Simulation summary

| crystal | space group | case | functional | remark | result | expt. |
|---|---|---|---|---|---|---|
| vacancy-ordered double perovskite Rb2WCl6 | - | (111) surface plane, thickness t = 5.7 Å | PBEsol | - | electron work function 3.97 eV | - |
| manganese ditelluride | Pa-3 | (001) surface plane, thickness t = 9.6 Å | PBE | - | electron work function 4.66 eV | - |
| ordered HfS1.25Se0.75 | Cm | freestanding sheet, 2L | r2SCAN+D3(BJ) | - | cleavage energy 0.34 J m⁻² | - |
| HfGeO4 | I41/a | (001) surface, 5.2 Å film | PBEsol | - | ionisation energy 7.43 eV | - |
| ordered Hf0.5Zr0.5SiSe0.5S0.5 | Imm2 | - | PBEsol | - | highest Gamma-point phonon wavenumber of the calculated cell 413.4 cm-1; Zr2Si2SeS–Hf2Si2SeS mixing energy (P4mm endmembers as reference) -0.002 meV per atom | - |
| ordered Ga0.8Al0.2P0.8As0.2 | R3m | (11-20) surface plane, thickness t = 5.8 Å | SevenNet-l3i5 (machine-learned potential) | - | surface formation energy 0.75 J m⁻² | - |
| tungsten zirconium silicide WZrSi2 | Pmc21 | (010) surface plane, thickness t = 5.0 Å | optB88-vdW | - | electron work function 4.09 eV | - |
| manganese cobalt phosphide MnCoP | Pnma | (010) surface plane, thickness t = 5.1 Å | r2SCAN | - | D(E) averaged from about 0.2 eV below to about 0.2 eV above E_F 0.744 states/eV per atom; spin polarisation of the electronic states near the Fermi level -26.24 %; maximum atom-resolved spin moment 3.537 μB | - |
| MgCuO3 | R-3 | - | PBE | - | volume per atom 10.1 A^3/atom | - |
| bismuth monotelluride | P-3m1 | neutral tellurium monovacancy (site 2 of 3), supercell size: 36 atoms, chemical potential limit: Bi-rich | PBE+D3(BJ) | doubtful | formation energy 1.57 eV | - |
| Ti2SiGe | P21/m | Hf substituting for Ti (site 1 of 4), 1 in 16 | PBEsol | - | cell length a 5.041 Å; cell parameter along the b axis 3.641 Å; cell length c 13.48 Å; average distance from the dopant site to its 7 nearest neighbors 2.673 Å; lattice volume change on a per-atom basis 1.016 % | - |
| lithium chloride | Immm | neutral chlorine monovacancy, 54-atom simulation cell, +1.5% equibiaxial strain parallel to (110) | WC | - | calculated widest band gap in the vicinity of the Fermi level 3.821 eV; calculated occupied-unoccupied gap 0.881 eV | undoped LiCl (Fm-3m): band gap = 9.5 eV (approximate, exciton absorption not clearly separated, optical absorption) |
| Cr3AlO4Cl4 | Amm2 | sheet, 1 layer | rev-vdW-DF2 | - | conduction band minimum below the vacuum level 4.96 eV | - |
| lanthanum yttrium lutetium oxide La2YLuO6 | P3m1 | - | HSE06@PBE | - | calculated smallest direct gap 6.168 eV | - |
| Co-Ni-Al compound CoNiAl2 | P4/mmm | (110) surface plane, thickness t = 8.0 Å | MACE-MPA-0 (machine-learned potential) | - | surface formation energy 1.79 J m⁻² | - |
| Zr-Al compound Zr3Al | - | (111)-oriented film, ~8 Å thick, outermost Al replaced by Mg | PBE | - | average nearest-neighbor distance 2.999 Å; vertical distance between the top and bottom atoms 5.520 Å; distance from a substituted site to the nearest host atom in the film 3.119 Å | - |
| ordered Ga1.5Al0.5O3 | R3 | neutral aluminum monovacancy, 40-atom simulation cell | PW91 | - | net spin magnetic moment per cell 3 μB; maximum atom-resolved spin moment 0.250 μB | - |
| Si3As4 | P31c | Ga substituting for Si (site 2 of 2), 1 in 12 | PBEsol | - | substitution energy E_sub -0.39 eV | - |
| ordered HgS0.2Se0.8 | R3m | - | Stillinger-Weber (force field) | - | volume per atom 27.5 A^3/atom | - |
| niobium molybdenum arsenide NbMoAs2 | P-3m1 | neutral arsenic monovacancy (site 2 of 2), 32-atom host supercell, chemical potentials taken from the elemental phases | PBEsol | - | formation energy 3.38 eV | - |
| ordered Ta0.5Nb0.5Al3 | C2/m | - | PET-OMat-S (machine-learned potential) | without LO-TO splitting | maximum zone-center phonon frequency (no LO-TO splitting) 350 cm-1 | - |
| ZnI2O6 | P3 | - | SevenNet-l3i5+D3(BJ) (machine-learned potential) | - | single-crystal elastic constant C44 22.46 GPa; ν_H 0.281 | - |
| Fe-Co-Pt compound Fe4Co3Pt | P4/mmm | - | PBE | - | E_form -0.05 eV/atom | - |
| AlB2P2Sb | P3m1 | (11-20) surface plane, thickness t = 7.2 Å | rSCAN | - | calculated band gap 0.52 eV | - |
| TiNbSi4 | Amm2 | neutral Ti vacancy, 30-atom cell, from the pure elements | PBEsol | - | formation energy 2.18 eV | - |
| ordered Sc0.6In0.4N | C2/m | (110) surface plane, thickness t = 9.1 Å | r2SCAN | - | surface formation energy 2.37 J m⁻² | - |
| W-Mo compound WMo2 | Fmmm | (001) surface plane, thickness t = 20.0 Å | PBEsol | - | D(E) averaged from about 0.2 eV below to about 0.2 eV above E_F 0.716 states/eV per atom | - |
| ordered CdS0.5Se0.5 | R-3m | (11-20) surface plane, thickness t = 3.9 Å | r2SCAN | - | average nearest-neighbor distance 2.527 Å; film thickness measured between the outermost atomic centers 2.498 Å; shortest nearest-neighbor distance 2.502 Å | - |
| monoclinic tungsten diphosphide | - | (100) surface plane, thickness t = 3.7 Å | PBE | - | average nearest-neighbor distance 2.438 Å; film thickness measured between the outermost atomic centers 1.929 Å; shortest nearest-neighbor distance 2.433 Å | - |
| A15 Nb3Ir | - | neutral carbon interstitial, 32-atom simulation cell | r2SCAN | - | max. displacement of host atoms 0.383 Å | - |
| magnesium zinc oxide MgZn5O6 | P3m1 | gallium-on-zinc substitution (site 2 of 5), 1 out of 15 | PBEsol | - | cell length a 3.247 Å; cell length c 15.62 Å; average distance from the dopant site to its 4 nearest neighbors 1.887 Å; lattice volume change on a per-atom basis 0.687 % | - |
| SnSi2O6 | C2 | neutral tin monovacancy, 36-atom host supercell, chemical potentials taken from the elemental phases | SCAN | doubtful: it includes the strain energy of another functional's geometry | formation energy 11.28 eV | - |